First-principles data

Formula; Symmetry; System; Functional; Mean atomic volume [Å3/atom]
ordered Ge1.5Si1.5C2; R3m, No. 160; -; SevenNet-l3i5 (machine-learned potential); 12.4
Co6Fe3Al2In; Immm, No. 71; -1.5% uniaxial strain along [100]; GGA-PBEsol; 11.6
Ba4Hg2AsP3; P1, No. 1; P1 order with 38% unlike pairs; HSE; 31.1
SrCaS2O8; R-3, No. 148; -; SevenNet-l3i5 (machine-learned potential); 13.4